Crystal, Symmetry, Functional, Enthalpy of mixing ΔH_mix from the Cm end members In8P3Sb5 and In8As3Sb5 [meV atom⁻¹]
In8As2PSb5, Cm, DFT (r2SCAN), 0.309